DFT results

rSCAN gives tetragonal Al2Se2Te (space group I4_1md, tetragonal) (-4.5% strain applied along the [100] axis) an energy difference ΔE with respect to the unstrained lattice of 11.91 meV atom⁻¹ and a uniaxial stress σ (positive in tension) of -2.889 GPa.

mBEEF predicts that cubic Cs2RbAsF6 (space group Fm-3m, cubic) (ε = +1.6% along [110], all other strain components zero) has an energy difference ΔE with respect to the unstrained lattice of 0.663 meV atom⁻¹ and a uniaxial stress σ (positive in tension) of 0.778 GPa.